PBE0-D3(BJ) on r2SCAN+rVV10 geometries predicts that one Ar atom in vitreous Si<sub>3</sub>N<sub>4</sub> (most favorable site in one cell, center to nearest glass atom 2.66 Å before insertion, shortest contact after insertion 2.79 Å for Ar–N) (remark: not checked against measurements; a learned potential made the glass) has an incorporation energy E<sub>inc</sub> (free-gas reference, negative means bound) of 0.92 eV.
PBE0-D3(BJ) on r2SCAN+rVV10 geometries gives one H2O molecule in vitreous ZrO<sub>2</sub> (most favorable site in one cell, center to nearest glass atom 1.95 Å before insertion, shortest contact after insertion 1.36 Å for H–O) (remark: not checked against measurements; a learned potential made the glass; bonds of the glass change; for the intact gas, which may also react with the glass) an incorporation energy E<sub>inc</sub> (free-gas reference, negative means bound) of -0.40 eV.
r2SCAN on r2SCAN+rVV10 geometries gives one HF molecule in amorphous SiO<sub>2</sub> network averaging 1/6 OH group per Si atom (model stoichiometry Si<sub>36</sub>O<sub>75</sub>H<sub>6</sub>) (most favorable site in one cell, center to nearest glass atom 2.55 Å before insertion, shortest contact after insertion 1.59 Å for H–O) (remark: not checked against measurements; the glass is a bond-switching model) an incorporation energy E<sub>inc</sub> (free-gas reference, negative means bound) of -0.53 eV.
r2SCAN gives an Sb atom dissolved interstitially in amorphous Ti<sub>42</sub>C<sub>17</sub>N<sub>41</sub> (relaxed from the largest voids, site-averaged) (remark: not checked against measurements; a learned potential made the glass) a solution energy referenced to bulk Sb of 1.63 eV.
PBEsol on r2SCAN geometries predicts that Zr replacing Al in TiAl<sub>3</sub> (I4/mmm) (most stable of the symmetry-inequivalent sites) (remark: not checked against measurements) has an E<sub>sol</sub>(Zr), μ_Zr = E<sub>bulk</sub>(Zr), μ_Al = E<sub>bulk</sub>(Al) of 0.47 eV.
RPBE gives an interstitial N atom in Co (Fm-3m) (ferromagnetic, lowest-energy site, N coordinated by 6 Co, referenced to NH<sub>3</sub> with H<sub>2</sub> released) (remark: this method missed its lab check on heats of solution) a solution energy without ZPE correction of 1.53 eV and a ZPE-corrected solution energy of 1.13 eV.
PBEsol on rescaled r2SCAN geometries gives vacancy-trapped argon in Mo (Im-3m) (14 Mo neighboring Ar, counting the cost of forming the vacancy, relative to gas-phase Ar) (remark: not checked against measurements) a solution energy without ZPE correction of 7.76 eV and an E<sub>sol</sub> incl. r2SCAN ZPE of 7.79 eV.
PBE0-D3(BJ) on r2SCAN+rVV10 geometries gives one triplet O2 molecule in compacted SiO<sub>2</sub> glass (lowest-energy interstitial site of one cell, centre 2.96 Å from the nearest pristine host atom, shortest nonbonded contact O···O 2.88 Å) (remark: not checked against measurements; the glass is a bond-switching model; the search can miss sites where the gas takes an electron or reacts) an incorporation energy E<sub>inc</sub> (free-gas reference, negative means bound) of -0.16 eV.
r2SCAN+rVV10 predicts that one NO molecule in organosilica glass (SiCOH) with Si:CH3 = 3:1 (model composition Si<sub>30</sub>C<sub>10</sub>O<sub>55</sub>H<sub>30</sub>) (most favorable site in one cell, center to nearest glass atom 2.81 Å before insertion, shortest contact after insertion 2.53 Å for O–H) (remark: not checked against measurements; the glass is a bond-switching model; the search can miss sites where the gas takes an electron or reacts) has an incorporation energy E<sub>inc</sub> (free-gas reference, negative means bound) of -0.29 eV and a ZPE correction to E<sub>sol</sub> of 0.03 eV.
optB86b-vdW on r2SCAN geometries gives a substitutional Ag atom in Zr (P6<sub>3</sub>/mmc) (remark: not checked against measurements) a solution energy of Ag relative to bulk Ag of 0.08 eV.
DD-PBE0 on r2SCAN geometries gives an extra Cu atom in amorphous Y2O3 (charge +2, Fermi level at mid-gap, mean over cells' lowest sites) (remark: not checked against measurements; a learned potential made the glass; the glass settled further in some cells) an insertion energy relative to an isolated Cu atom of -2.78 eV.
optB86b-vdW on r2SCAN geometries gives Ni replacing Ru in RuAl (Pm-3m) (remark: not checked against measurements) an E<sub>sol</sub>(Ni), μ_Ni = E<sub>bulk</sub>(Ni), μ_Ru = E<sub>bulk</sub>(Ru) of -0.32 eV.